With RPBE + transition-state theory with a kT/h prefactor, we obtain for a Si dangling bond backed by two C and one N near the nitrided SiO2/4H-SiC(11-20) interface (0.6 Å into the 4H-SiC from interface 2, total charge 0, reaction: Si• + NH3 → Si-NH2 + H) (remark: one path at one site in one model; the bonds that change differ from those named; not checked against measurements) a log10(kf/s⁻¹) with zero-point energy correction at 125 °C of -6.4, a log10(kf/s⁻¹) with zero-point energy correction at 400 °C of 1.7, a log10(k_rev/s⁻¹) with zero-point energy correction at 125 °C of 7.6 and a log10(k_rev/s⁻¹) with zero-point energy correction at 400 °C of 10.0.
Calculations on a regular Si-Si bond near the nitrided SiO2/Si(001) interface (1.2 Å into the Si from interface 1, total charge 0, reaction: Si-Si + HF → Si-F + H-Si) with HSE06 + transition-state theory with a kT/h prefactor (remark: one path at one site in one model; not checked against measurements) yield a log10(kf/s⁻¹) with zero-point energy correction at 125 °C of -6.3, a log10(kf/s⁻¹) with zero-point energy correction at 400 °C of 1.8, a log10(k_rev/s⁻¹) with zero-point energy correction at 125 °C of -9.0 and a log10(k_rev/s⁻¹) with zero-point energy correction at 400 °C of 0.2.